Simulation summary

Task: estimate the DFT (PBEsol) result for diffusion of Mn along the fcc Cu Σ5 (210)[001] symmetric tilt GB (remark: the same calculation in r2SCAN missed its lab check).
Answer: Em(Mn_Cu–V_Cu) along [001] 0.81 eV, Em(Mn_Cu–V_Cu) along [12̄0] 0.85 eV, Em of the Mn interstitial/interstitialcy along [001] 0.98 eV and Em of the Mn interstitial/interstitialcy along [12̄0] 1.21 eV